Calculated properties

## c-indium oxide, interstitial O complexed with H in an interstitial position (O(i)–H(i)), charge 0, spin 1/2, about C1 symmetry, nucleus: In with 6 O at 2.13 to 2.21 Å, 2.13 Å from the atom with the most spin
r2SCAN on HSE06 geometries results
remark: this charge is never the stable one
CQ(¹¹⁵In): 213 MHz
∫(ρ↑ − ρ↓) dV over the atom's Voronoi cell: -0.006 electrons